- monoclinic BaN<sub>3</sub>Re (space group C2/c): r²SCAN density 6.44 g/cm³, energy above competing phases 20 meV/atom, cohesive energy 5.42 eV/atom